Computed values

r²SCAN+rVV10 run on PtHf2N2Br4 [C2/m] finished: formation energy = -1.36 eV per atom
optB86b-vdW run on YTeSe [P4/nmm] finished: volume = 26.0 Å³ per atom
HSE06 run on lithium trifluoroberyllate (LiBeF₃) [Ama2] finished: theoretical band gap = 9.87 eV
HSE06 run on MoAsTe [P6₃/mmc] finished: theoretical least direct gap = 1.11 eV
r2SCAN run on Fe2TiSi [I4/mmm] finished: magnetic moment = 0.00 μB per atom
HSE06 run on K3PtH6 [P-3m1] finished: magnetic moment = 0.00 μB per atom
HSE06 run on ilmenite-type zinc metasilicate [R3̄] finished: theoretical band gap = 5.94 eV
r²SCAN+rVV10 run on YIrC [Pmmm] finished: magnetic moment = 0.00 μB per atom
HSE06 run on La₂MnRhO₆ [C2/m] finished: theoretical band gap = 1.56 eV
r²SCAN+rVV10 run on KAl₂As₂ [R3̄m] finished: density = 3.17 g/cm³, energy above competing phases = 120 meV/atom, cohesive energy = 3.41 eV/atom, states at Fermi level = 0.22 per eV per atom
PBEsol run on ZrVO₃(PO₄) [P3̄] (remark: without LO-TO splitting) finished: highest zone-center phonon = 1129 cm⁻¹
r²SCAN, harmonic run on Pa₂CN₂ [P3̄m1] finished: lowest optical phonon at Γ (negative if imaginary) by r2SCAN = 105 cm⁻¹, highest phonon at Γ without the LO shift by r2SCAN = 572 cm⁻¹, lowest phonon among the waves that double the cell (negative if imaginary) by r2SCAN = 61 cm⁻¹, most imaginary phonon (negative, or 0 if there is none) by r2SCAN = -43 cm⁻¹, top of the phonon spectrum by r2SCAN = 649 cm⁻¹
r2SCAN run on BaH₂SI₂ [Pnma] finished: shear modulus = 7 GPa, Young's modulus = 18 GPa
PBEsol run on ZrSiP [Pnma] finished: volume = 16.4 Å³ per atom
r2SCAN run on Hf₂SnB₂ [P6₃/mmc] finished: resistivity at 300 K of a square wire 8 nm wide in r2SCAN = 22.4 μΩ cm
r2SCAN run on InNbO₃ [R3m] finished: volume = 13.7 Å³ per atom
HSE06+D3 run on K4H3Cl [Pm-3m] finished: theoretical band gap = 4.42 eV
r²SCAN+rVV10 run on Ba(BF4)2 [C2/m] finished: magnetic moment = 0.00 μB per atom
r²SCAN, averaged at 300 K run on α-zirconium nitride chloride [Pmmn] finished: mean hole mass = 0.74 mₑ
r2SCAN run on tin telluride (SnTe) [R3̄m] finished: magnetic moment = 0.00 μB per atom
r²SCAN+rVV10 run on TlLaS₂ [R3̄m] finished: volume = 28.8 Å³ per atom
r2SCAN run on Mg₂IrH₄ [Imm2] finished: theoretical band gap = 0.00 eV
HSE06 with spin-orbit coupling run on SrThN₂ [R3̄m] finished: excess of the least direct gap over the band gap by HSE06 with spin-orbit coupling = 0.00 eV, narrowing of HSE06's band gap by spin-orbit coupling = 0.34 eV
r²SCAN+rVV10, harmonic run on TiS2 [R-3m] finished: lowest optical phonon at Γ (negative if imaginary) by r2SCAN = 135 cm⁻¹, highest phonon at Γ without the LO shift by r2SCAN = 378 cm⁻¹, lowest phonon among the waves that double the cell (negative if imaginary) by r2SCAN = -37 cm⁻¹, frequency of the most imaginary phonon by r2SCAN (negative, or 0 if there is none) = -37 cm⁻¹, top of the phonon spectrum by r2SCAN = 403 cm⁻¹
r²SCAN, for the best-conducting or the mean polarisation run on In₂TeBr [R3̄m] finished: energy of the lowest plasmon for the best-conducting or the mean polarisation = 1.33 eV
r2SCAN run on SrIn₂ [P6₃/mmc] finished: phonon-limited resistivity at 300 K = 43.0 μΩ cm
phonons alone in PBEsol, at 300 K run on HfTi3As2 [I4mm] finished: mean free path of electrons at 300 K = 7.9 nm
r2SCAN run on Sc₃Cd₄ [R3̄] finished: spin polarisation of the current, negative for the minority spin = 0.0 %, lowest plasma frequency of any direction = 3.10 eV, highest plasma frequency of any direction = 3.13 eV, resistivity times mean free path = 17.8 10⁻¹⁶ Ω m², resistivity times mean free path, along the best axis = 17.7 10⁻¹⁶ Ω m², resistivity times mean free path, along the worst axis = 17.9 10⁻¹⁶ Ω m²
r2SCAN run on TiSnO4 [I41md] finished: static dielectric constant = 100.5
r2SCAN run on WNiB₂(210) [P2₁/m], non-spin-polarized finished: surface energy = 2.43 J/m²
r2SCAN run on Ni3PdBe4 [Im-3m] (remark: the magnetic order is undecided) finished: largest atomic moment = 0.15 μB, magnetisation = 0.07 T, size of the spin polarisation at Fermi level = 35 %, lead of parallel spins over the best other order = 2 meV per magnetic atom
r2SCAN run on cubic rubidium magnesium hydride finished: density = 2.72 g/cm³, energy above competing phases = 8 meV/atom, cohesive energy = 2.22 eV/atom